Computed values

* indium(III) nitride, Si at an interstitial site (Si_i): r²SCAN Bader charge of the Si atom (defect charge +4) 3.10 e
* I in place of one W atom 4.4 Å below the W(110) surface: rev-vdW-DF2 (remark: this method missed its lab check on pure metals) substitution energy (I taken from gaseous HI minus ½ H2, W returned to solid W) 4.61 eV
* the fourth intermediate in the aqueous cleavage of the Si-N bond of Si(NH2)2(OH)-NHSiH3 (a cluster model of silicon nitride) by HF with acetic acid, 3 further explicit waters, etchant at 1 mol/L, its parts already together, associative path; at this point: adduct: B3LYP-D4/C-PCM Si-N distance (bond to the leaving group) 1.950 Å, Si-F distance (new bond) 1.703 Å, angle between the new bond and the bond to the leaving group 91 degrees
* tetragonal copper dialuminide (space group I4/mcm), C bound to the Al vacancy: r²SCAN (remark: not checked against measurements) log10 of the vacancies per host atom needed to trap half of the C (100 °C) -4.1, log10 of the vacancies per host atom needed to trap half of the C (400 °C) -2.7, log10 of the vacancies per host atom needed to trap half of the C (800 °C) -2.0
* aluminum–hafnium neutral-atom pair in isolation, collision: head-on, energy: CM frame, electronic state: lowest found: scalar-relativistic CCSD(T) (remark: not checked against measurements) distance of closest approach (at 300 eV) 0.774 Å, distance of closest approach (at 1000 eV) 0.546 Å, distance of closest approach (at 3000 eV) 0.3794 Å
* rock-salt MgO with 2 Be for Mg in 16 formula units, one quasi-random cell, (001) film at +1% biaxial strain, space group P1, pseudocubic axes a ≤ b: GGA-PBEsol (remark: the same calculation in PBEsol on the r2SCAN+rVV10 structure missed its lab check) optical permittivity along a 3.21, optical permittivity along b 3.23, optical permittivity along c 3.19
* initially unpassivated iridium (111) surface with iodine adsorbed to an areal density of 7.9 atoms/nm², 0.76 nm² surface cell: rev-vdW-DF2//r2SCAN+rVV10 (remark: r2SCAN+rVV10 missed its lab check on level shifts) work function 4.57 eV, change in work function from the unmodified surface -1.20 eV
* one Ru atom replacing one Sc atom 4.8 Å under the Sc-terminated (010) face of ScSi, axes c < a < b: rev-vdW-DF2 (remark: this method missed its lab check on pure metals; run without spin, though it may be magnetic) substitution energy (Ru taken from solid Ru, Sc returned to solid Sc) 1.77 eV
* non-crystalline Ga-Zn oxide of metal composition Ga:Zn = 2:1, O atom (bonded to 2 Ga and 1 Zn at 1.81 to 2.07 Å), defect-free, melt-quenched sample 2: r²SCAN (remark: such values missed their lab check; a learned potential made the glass) quadrupole coupling C_Q of ¹⁷O 5.35 MHz, field-gradient asymmetry η 0.34
* B-O bond cleavage in [BF(OH)2-OH]⁻ by HF in aqueous solution, dissociative mechanism, 3 additional explicit waters, etchant concentration 1 mol/L: LC-ωPBE-D3(BJ)/SMD//B3LYP-D4 (remark: this method missed its lab check) Gibbs energy of the reactant complex relative to the separated reactants (25 °C) 4.7 kJ/mol, Gibbs energy of the first transition state relative to the separated reactants (B-O breaks, 25 °C) 35.8 kJ/mol, Gibbs energy of the intermediate relative to the separated reactants (with the bond broken and nothing in its place, 25 °C) -2.1 kJ/mol, Gibbs energy of the second transition state relative to the separated reactants (B-F forms, 25 °C) 33.7 kJ/mol, Gibbs energy of the product complex relative to the separated reactants (25 °C) -11.8 kJ/mol
* NiSi2 (space group Fm-3m), Ni on Si's site: PBEsol + defect scattering theory (remark: not checked against measurements; the real crystal may never be dilute in its defects) residual resistivity in the dilute limit 12.0 μΩ cm per at.%
* gas-phase ion-pair formation e⁻ + SiF4(py) → SiF4⁻ + pyridine⁺ + e⁻, py: pyridine: PBE0-D3(BJ)//ωB97X-D3(BJ) (remark: not checked against measurements) thermochemical threshold energy at 0 K 9.57 eV
* decomposition of adsorbed (CH3)2NNH2 to adsorbed N(CH3)2 and adsorbed NH2 on the Cu(111) surface: RPBE//rev-vdW-DF2 energy of the transition state relative to the gas-phase reactant 1.04 eV
* zb-AlN:Hf with Hf on 12.5% of cation sites and compensating cation vacancies on 4.17%, fully relaxed Al40Hf6N48 supercell, one special quasi-random structure: r2SCAN+rVV10 effective coordination number of Hf 4.0, mean bond length of Hf 2.061 Å, effective coordination number of Al 4.0, mean bond length of Al 1.894 Å, effective coordination number of N 3.7, mean bond length of N 1.906 Å
* diamond cubic Si (space group Fd-3m), As on Si's site next to interstitial N, charge +1, spin 1/2, about C1 symmetry, nucleus: Si with 1 N at 1.74 Å and 3 Si at 2.29 to 2.63 Å, with the most spin: PBEsol on HSE06 geometries (remark: this charge is never the stable one) net spin on the atom (in its Voronoi cell) 0.291 electrons
* reaction SiH4* + Cl* → SiH3* + HCl* on Mo/Si-terminated tetragonal MoSi2(110): rev-vdW-DF2 Si-H distance in the transition state (breaking bond) 2.38 Å, H-Cl distance in the transition state (forming bond) 1.34 Å, magnitude of the transition state's imaginary frequency (rigid slab) 80 cm-1, net Bader charge on the adsorbate in the transition state -0.35 e, zero-point correction to the forward barrier 0.02 eV